Simulation summary

Crystal; Symmetry; Functional; Result
Fr2TaPo3O12; R-3m; r2SCAN meta-GGA; "permittivity at 633 nm (ε1) 3.9; permittivity at 633 nm (ε2) 2.8"
Ba8As5S; I-4; r2SCAN+rVV10; volume 34.3 Å³ per atom